{"formula": "Yb2O2Se", "sg": "P-3m1, #164", "xc": "r²SCAN", "real part of the dielectric function at 633 nm": 3.7, "imaginary part of the relative permittivity at 633 nm": 1.1}